[DFT (PBEsol)] KLaTi2O6 (space group Fm-3m): electron effective mass = 0.56 electron masses
[DFT (PBE)] GaScN2 (space group Pmc21): electron effective mass = 0.32 electron masses
[GLLB-SC] MgCaO2 (space group R-3m): electron effective mass = 0.43 electron masses
[DFT (PBEsol)] In4SiO8 (space group C2/m), P = 1.5 GPa: electron effective mass = 0.22 electron masses
[DFT (r2SCAN)] LiBiTiSnO6 (space group R3), [11-20] axis strained uniaxially by +0.75% (remark: doubtful): electron effective mass = 2.75 electron masses
[DFT (PBEsol)] AuBS2 (space group I-42d), lattice fixed to that of AgBS2: electron effective mass = 0.22 electron masses
[DFT-LDA] Ga2AlN3 (space group P3m1), [11-20] axis strained uniaxially by -1.2%: electron effective mass = 0.24 electron masses
[DFT-LDA] ordered Cd0.75Zn0.25Te (space group Cm), -1.5% isotropic strain within the (001) plane: electron effective mass = 0.07 electron masses
[rSCAN] In2Ga3Sb3N8 (space group Pm) (remark: doubtful: the gap is so narrow that the bands may be inverted): electron effective mass = 0.37 electron masses
[GLLB-SC] Sn5ZnO6 (space group Pmm2), [010] axis strained uniaxially by -1%: electron effective mass = 0.43 electron masses
[DFT (PBE)] ordered GaSe0.5S0.5, 2D sheet: electron effective mass = 0.19 electron masses
[GFN1-xTB (tight binding)] alpha-Si3N4 (space group P31c), -1.5% biaxial strain in the (0001) plane: electron effective mass = 0.93 electron masses; vs measured: Si3N4 (amorphous): electron mass 0.5 m_e (film, approximate value)
[DFT-LDA] B3 AgBr, +1% isotropic strain within the (001) plane: electron effective mass = 0.18 electron masses; vs measured: unstrained AgBr (Fm-3m): electron mass 0.287 m_e
[DFT-LDA] Y2Ga2AlInN6 (space group P1), +1.5% uniaxial strain along [001]: electron effective mass = 0.38 electron masses
[GLLB-SC] Sn2HfS6 (space group P-3m1): electron effective mass = 0.54 electron masses
[SCAN] W2TeO9 (space group Cmmm), shear strain of +3% between the [100] and [001] directions (remark: doubtful): electron effective mass = 0.26 electron masses